Computed values

r2SCAN+rVV10 gives Nb(110) on LaScO3(100) (orthorhombic perovskite structure) an interfacial spacing d of 1.51 Å.